Simulation summary

Compound  Case  Method  Remark  Result
Mo (bcc) sigma-5 (210)[001] symmetric tilt boundary containing F  one impurity atom per 0.89 nm²  DFT-PBEsol  only its sign in r2SCAN was checked against measurements  Rice-Wang change in the work of separation per solute atom (negative if embrittling) (solute at its most stable site on either fracture surface) -3.29 eV
fcc Cu Σ27(115)[1-10] symmetric tilt grain boundary with a solute Co atom  one impurity atom per 1.00 nm²  DFT-PBEsol  only its sign in r2SCAN was checked against measurements  Rice-Wang change in the work of separation per solute atom (negative if embrittling) (solute at its most stable site on either fracture surface) -0.09 eV
P impurity at the Σ9 (114)[1-10] symmetric tilt grain boundary in face-centered cubic Ir  one impurity atom per 1.25 nm²  DFT (r2SCAN)  only its sign was checked against measurements; the parted cell's thin grains changed as it relaxed  Rice-Wang change in the work of separation per solute atom (negative if embrittling) (solute left where the cleavage finds it) -0.95 eV; change in the work of separation per area (solute left where the cleavage finds it) -0.12 J/m²
fcc Rh Σ5 (001) twist grain boundary containing S  one impurity atom per 0.72 nm²  DFT (r2SCAN)  only its sign was checked against measurements  Rice-Wang change in the work of separation per solute atom (negative if embrittling) (solute at its most stable site on either fracture surface) -2.73 eV; change in the work of separation per area (solute at its most stable site on either fracture surface) -0.61 J/m²